Simulation summary

Formula  Case  Theory  Remark  Core-level Ir 4f7/2 binding energy (from the Fermi level, calibrated to one measured line) [eV]  Core-level Ir 4f7/2 binding-energy shift (relative to the substrate's own line) [eV]
(2×2)-O_fcc/Ir(111) at θ_O = 0.25  surface Ir atom (bonded to O and 9 Ir, and to C and Co of the adsorbate; 1.2 Å below the adsorbate-free surface's top heavy atom) beside intact adsorbed Co(CO)3(NO), coverage 0.98 per nm²  RPBE ΔSCF on r2SCAN+rVV10 geometries  its lab check passed, but had no case like this; partly dissociated, with a bond stretched by over 18%; at best metastable, as a reacted form is lower  60.91  0.10